First-principles data

compound, symmetry, theory, result
Hf2C, R-3m, r²SCAN, formation energy per atom -0.75 eV per atom
LaAgRu4O12, C2/m, r²SCAN, largest atomic magnetic moment 1.34 Bohr magnetons; μ0M 0.00 T; energy of the lowest non-ferromagnetic order relative to the ferromagnetic state -171 meV per magnetic atom
Be6PN3, Ia-3, DD-RSH-CAM, computed band gap Eg 2.35 eV
Fe4O5, Cmcm, "harmonic phonons (r2SCAN+U, with PBEsol+U's Born charges)", "lowest q = 0 optical phonon wavenumber at the r2SCAN+U level (negative for an unstable mode) 56 cm-1; r2SCAN+U wavenumber of the highest optical mode at Γ excluding the non-analytical term 621 cm-1; r2SCAN+U frequency of the lowest cell-doubling zone-boundary phonon (imaginary modes listed as negative) 36 cm-1; largest imaginary phonon frequency (r2SCAN+U, reported as negative, 0 if none) 0 cm-1; phonon ω_max (r2SCAN+U) 625 cm-1; mean phonon wavenumber at the r²SCAN+U level 321 cm-1"
MgTiON, P4/mmm, r²SCAN, incompressibility 213 GPa
Ba3C6F5, P3m1, "r2SCAN, for the best-conducting or the mean polarisation", lowest plasmon energy for the most conductive or the average polarisation 2.18 eV
half-Heusler ScPtSb, -, r²SCAN, formation energy per atom -1.31 eV per atom
RbAgHgTe2, Pnma, HSE06+D3, atomic volume 30.0 Å3/atom